Simulation summary

| Compound | System | Theory | Remark | Base-10 logarithm of the Mo(110)-to-hydroxylated-SiC uptake rate ratio at 250 °C | Base-10 logarithm of the Mo(110)-to-hydroxylated-SiC uptake rate ratio at 400 °C | Base-10 logarithm of the Mo(110)-to-hydroxylated-SiC uptake rate ratio at 550 °C |
|---|---|---|---|---|---|---|
| bare Mo(110) versus 4H-SiC(0001), with one OH on each top Si atom | initial uptake of MoO2Cl2 with no inhibitor, precursor at 10 Pa | transition-state theory on optB88-vdW//r2SCAN+rVV10 (no better than guessing on published processes) | r2SCAN+rVV10 missed its lab check on sticking probabilities; first steps on ideal surfaces, not a film's selectivity; this approach missed its lab check on selectivity; uptake on Mo(110) may be too high; uptake on hydroxylated SiC is rough | 8.5 | 7.9 | 7.5 |